DFT results

aminated monoclinic HfO2(001) (bridging NH2: 3.8 nm⁻², bridging OH: 3.8 nm⁻²), surface O atom (bonded to 3 Hf; 1.8 Å below the surface's top heavy atom; one of 4 alike) by PBEsol ΔSCF on r2SCAN+rVV10 geometries (remark: its lab check passed, but had no case like this; the surface is metastable, as it has a lower form) → vacuum-referenced O 1s core-level binding energy calibrated against one experimental peak 534.69 eV, O 1s binding energy shift relative to the substrate peak -0.12 eV
amorphous In-Ga-Zn-O (In:Ga:Zn = 2:1:2), O atom (bonded to 2 In, 1 Ga and 1 Zn; 2.80 Å from the defect) at an O vacancy (charge +2; the missing O was bonded to 1 In and 2 Ga; nearest metals Ga at 2.6 Å, In at 2.7 Å, Ga at 2.8 Å, Zn at 3.3 Å and Ga at 3.3 Å) by LAK on r2SCAN geometries (remark: such values missed their lab check; a learned potential made the glass) → ¹⁷O quadrupole coupling constant (C_Q) -2.33 MHz
single gas-phase pair of neutral Te and La atoms, b = 0 trajectory on the lowest electronic state found, as a function of relative translational energy by scalar-relativistic PBE0 (remark: not checked against measurements) → distance of closest approach at 1 eV 2.117 Å, distance of closest approach at 3 eV 2.050 Å, distance of closest approach at 10 eV 1.892 Å, distance of closest approach at 30 eV 1.650 Å, distance of closest approach at 100 eV 1.320 Å, distance of closest approach at 300 eV 1.022 Å
a-Si3N4 slab terminated by NH2 (4.3 nm⁻²) and NH (4.3 nm⁻²), reaction N-H* + MoO2Cl2 → N-MoO2Cl* + HCl at a full inhibitor layer of 1,2-ethanedithiol (bound by ethanedithiol + NH2* → C2H5S2* + NH3; 3.4 per nm²), less one molecule per cell,, simulation cell cross-section 1.16 nm² by rev-vdW-DF2//r2SCAN+rVV10 (remark: not checked against measurements; its edge-sharing tetrahedra may be unusually reactive; one patch of a glass that a learned potential made; the reference layer relaxed to a lower form; the slab has a lower form) → ΔE_rxn (separated reactants → adsorbed products) -0.20 eV, E(separated products) − E(separated reactants) 0.15 eV
reaction Rh(acac)(CO)2(g) + 2 SiH2Cl2(g) → RhSi(s) + CH3CCH(g) + SiCl2(g) + CH2CO(g) + 2 CO(g) + 1/2 H2(g) + 2 HCl(g) + H2O(g), acac: acetylacetonate by r2SCAN+rVV10//rev-vdW-DF2 (remark: this method missed its lab check, putting depositions too far uphill) → reaction energy (electronic) 6.30 eV, free energy change of the reaction at 200 °C, 1 bar of each gas 2.05 eV, free energy change of the reaction at 300 °C, 1 bar of each gas 1.24 eV, free energy change of the reaction at 400 °C, 1 bar of each gas 0.44 eV
gaseous Co(SiCl3)(CO)2, name: dicarbonyl(trichlorosilyl)cobalt by ωB97M-V without VV10//ωB97X-D3(BJ) (remark: a ground state's spin is unsure) → permanent electric dipole moment 4.61 D
gas-phase dissociative ionization e⁻ + InMe(OAc) → In(OAc)⁺ + CH3 + 2 e⁻ by B2GP-PLYP-D3(BJ)//ωB97X-D3(BJ) (remark: not checked against measurements) → thermochemical reaction threshold ΔE(0 K) 9.47 eV
an N dangling bond (backed by two Si) with added F near the interface of Si4O5N2 on Si(001), 3.7 Å into the amorphous Si4O5N2 from interface 2 by HSE06 (remark: one site in one model; the site was built around H, so may be tight; a lower structure may be missing; not checked against measurements) → binding energy (positive if bound) relative to interstitial F 4.7 Å into the amorphous Si4O5N2 (Fermi level at the VBM of Si) -0.21 eV, binding energy (positive if bound) relative to interstitial F 4.7 Å into the amorphous Si4O5N2 (Fermi level at mid-gap of Si) -1.33 eV, binding energy (positive if bound) relative to interstitial F 4.7 Å into the amorphous Si4O5N2 (Fermi level at the CBM of Si) -2.46 eV
bond-switching model of amorphous SiO2 at normal density, one CH4 molecule, at the top of the barrier for crossing a ring of 7 Si and 7 O at one periodic cell's bottleneck, centred 2.29 Å from the nearest atom of the undisturbed structure, closest gas–glass contact H–O 2.18 Å by r2SCAN+rVV10 (remark: the glass is a bond-switching model) → 13th highest harmonic frequency from the guest-only partial Hessian 270 cm⁻¹, 14th highest harmonic frequency from the guest-only partial Hessian 220 cm⁻¹
aqueous conversion of [Zn(CH3S)(H2O)4]⁺ (distorted trigonal bipyramidal, singlet, ligand bound by 1 thiol S) to [Zn(CH3S)(H2O)5]⁺ (octahedral, singlet, ligand bound by 1 thiol S), balanced by liquid water; ligand, in any protonation state: methanethiolate by ωB97M-V/SMD//B3LYP-D4 with no outer waters (remark: not checked against measurements) → ΔG° at 25 °C 7.1 kJ mol⁻¹
Mo (Im-3m, cubic), Si impurity on the (110) surface, unreconstructed vicinal (5 4 -1) surface, steps along [1-11], terrace width 11.5 Å, one Si per 8.1 Å of step length, Si adatom at a terrace site by PBEsol → height h above the ideal (unrelaxed) terrace 1.70 Å, shortest Si-Mo interatomic distance 2.42 Å
2H-WSe2 (P63/mmc) with As on 1% of the Se sites (3.2×10²⁰ cm⁻³), bulk layered crystal, periodic array of neutral dopants, at the undoped r2SCAN+rVV10 lattice, no spin-orbit coupling by LAK on r2SCAN+rVV10 geometries (remark: the same calculation in HSE06 missed its lab check; the sampled k-points may miss some valleys) → optical mass of the pristine host at the same hole density with compensating jellium 0.828 mₑ, unscreened plasma frequency ħω_p (undoped host, same hole density, compensating jellium) 0.733 eV
reaction Al(acac)* → Al* + acac* on Al-terminated RuAl(100), acac: acetylacetonate by r2SCAN+rVV10//rev-vdW-DF2 (remark: the same calculation in rev-vdW-DF2 missed its lab check) → forward activation barrier from the adsorbed reactant 1.33 eV
neutral Si–N hydrolysis of SiF3-N(SiH3)2 (Si3N4 cluster model) in water, microsolvated by 3 additional waters, in pure water, associative channel by ωB97M-V/C-PCM//B3LYP-D4 (remark: this method missed its lab check; the change with temperature is unreliable; ωB97M-V's Si-N barriers are far below those from measured etch rates) → log10 of the per-bond transition state theory rate in s⁻¹ at 80 °C in pure H2O 5.0, log10 of the per-bond transition state theory rate in s⁻¹ at 160 °C in pure H2O 4.7
bare Cu(111), H2 adsorbed on a full inhibitor layer of 3-hexyne (bound by hexyne → C6H9* + ½ H2; 2.7 per nm²), 1.48 nm² cell by rev-vdW-DF2//r2SCAN+rVV10 (remark: r2SCAN+rVV10 missed its lab check on layers' densities and losses) → adsorption energy of the intact molecule, negative when bound -0.05 eV
dissociative (e,2e) reaction of gas-phase MoO2Cl leading to neutral MoO2 and the Cl⁺ ion by CCSD(T)//ωB97X-D3(BJ) (remark: not checked against measurements; some of this molecule's thresholds have a large triples correction) → thermochemical reaction threshold ΔE(0 K) 17.50 eV
InGaZnO4 (amorphous, low density, 5.53 g/cm³), Zn atom (with a share of the trapped electrons; neighbours O at 1.88 Å; H at 1.64 Å; nearest metal In at 2.58 Å; 1.64 Å from the defect) at an O vacancy holding one H (charge -1; as H on metal; the missing O was bonded to 1 Ga and 2 Zn; nearest metals Zn at 1.8 Å, Zn at 2.5 Å, Ga at 2.7 Å, Zn at 3.4 Å and Ga at 3.8 Å) by LAK on r2SCAN geometries (remark: such values missed their lab check; a learned potential made the glass; metals trap two of the electrons, and in HSE06 such forms are almost never as stable as charge +1) → ⁶⁷Zn quadrupole coupling constant (C_Q) 50.6 MHz, electric field gradient asymmetry parameter 0.13
near-interface V_Si in the Si(001)/SiO2 system, interface model 3, depth 2.0 Å in Si (interface 2), site coordinated by 4 Si by HSE06 (remark: one site in one model; one charge is only metastable; a nearby site is lower; a lower state of another sort isn't counted; the defect moves or rebonds away from this site; includes a wider rearrangement of the stack; not converged with the cell's size; this method missed its lab check) → energy of the +2/0 charge transition level above the valence-band maximum of silicon -0.85 eV, EC − Et (+2/0, Si) 1.98 eV, thermodynamic charge-state transition energy (+2/0) measured from the valence band top of amorphous SiO2 3.30 eV, energy from the +2/0 transition level up to the amorphous SiO2 CBM 4.17 eV
CH3CH2CH2CH(ads) on Rh(211) by optB88-vdW//rev-vdW-DF2 (remark: the same calculation in rev-vdW-DF2 missed its lab check) → E_form using CH4 gas and H2 gas as references 1.96 eV
Ge-doped polar orthorhombic Hf0.5Zr0.5O2 (Pca2₁) with Ge on 6.25% of cation sites, ε = +1% (biaxial), (001) film, Hf15Zr15Ge2O64 SQS supercell, uniform P reversal, oxygen moving across the cation planes via a Pbcm structure by r2SCAN+rVV10 → average displacement of the anions with respect to the cations 0.811 Å, path-averaged effective charge of an anion -2.06 e
86° (8 -9 1 5)/(4 -3 -1 -15) asymmetric GB in hcp Ru by PBEsol (remark: not checked against measurements) → excess energy of the grain boundary per unit area 2.44 J/m2
freestanding (011)-oriented ZrO2 thin film 8 cation layers thick, cut from the ferroelectric orthorhombic Pca2_1 phase, bulk P ∥ c, 1×2 cell, 1 × [F⁻(ads) on the +P face, substitutional F_O on the −P face] per 76 Å² cell by r2SCAN+rVV10 (remark: not checked against measurements; it may have no barrier to the lower form; only metastable) → E_vac(P+ face) − E_vac(P− face) 0.19 eV
single gas-phase pair of neutral Rb and Bi atoms, lowest-energy state found, with respect to the isolated atoms by scalar-relativistic CCSD(T) (remark: not checked against measurements; lacks spin-orbit coupling, which matters here) → interatomic potential energy U(r) at r = 1.8 Å 15.71 eV, interatomic potential energy U(r) at r = 2 Å 7.934 eV, interatomic potential energy U(r) at r = 2.2 Å 4.052 eV, interatomic potential energy U(r) at r = 2.4 Å 2.120 eV, interatomic potential energy U(r) at r = 2.6 Å 0.855 eV, interatomic potential energy U(r) at r = 2.8 Å 0.065 eV
one Rh atom on free-standing monolayer 1H-MoTe2 with one Mo vacancy by HSE06+rVV10 on r2SCAN+rVV10 geometries (remark: not checked against measurements; a trap on the path costs more to leave; leaving the opening costs more) → trans-sheet penetration energy barrier measured from the as-landed position 0.73 eV